DFT results

| Crystal | System | Theory | Remark | Harmonic wavenumber (intensity-weighted mean) [cm-1] |
|---|---|---|---|---|
| silicon (001) (clean, 2x1 reconstruction) | band of the As-H stretch of AsH2 bonded to Si (2 modes per cell) at the reacting site after the step AsH3(g) → AsH2* + H* (at the two atoms of one dimer (bare Si and bare Si)), cell area 2.4 nm² | rev-vdW-DF2 | the product may have lower forms | 2045 |